Simulation summary

| compound | case | theory | remark | soft TO mode frequency for E ∥ a [cm-1] | soft TO mode frequency for E ∥ b [cm-1] | soft TO mode frequency for E ∥ c [cm-1] | relative weight of the soft mode in the phonon part of the permittivity (E ∥ a) | soft-mode fraction of the ionic dielectric tensor component ε_ion,bb | soft-mode fraction of the ionic dielectric constant along c |
|---|---|---|---|---|---|---|---|---|---|
| La/N co-doped BaTiO₃ perovskite (1 La replacing Ba and 1 N replacing O per 8 f.u.) | minimum-energy configuration among those sampled, fully optimized, Cm symmetry, a ≤ b ≤ c in pseudocubic notation | PBEsol | the same calculation in r2SCAN+rVV10 missed its lab check; the cell is polar, so this may be a frozen ferroelectric's response | 70 | 70 | 73 | 0.19 | 0.19 | 0.13 |
| perovskite (BaTiO₃)_8 cell with 1 O missing and Na occupying 2 of the Ba positions | Pm-symmetry configuration, lowest in energy of those found, stress σ = 0, pseudocubic directions with c ≥ b ≥ a | LDA | the same calculation in r2SCAN+rVV10 missed its lab check; the cell is polar, so this may be a frozen ferroelectric's response | 64 | 92 | 255 | 0.76 | 0.33 | 0.16 |